h-BN in P63/mmc, C on B's site next to a vacancy of B, at the measured lattice, charge 0, Cs symmetry by RPBE -> d_min(C–N) at the defect 1.312 Å
beta-Si₃N₄ (101̄0) (clean surface), C atom (in C6H6N; bonded to N and 2 C) of reacted aniline (split into C6H6N (on Si) and H (on N)), surface coverage 0.76 nm⁻² by r2SCAN+rVV10 (remark: other products may be lower) -> r(C-N) 1.39 Å, min. C-C bond distance 1.40 Å, longest C–C bond length 1.44 Å, vertical position with respect to the top non-H surface atom prior to adsorption 2.4 Å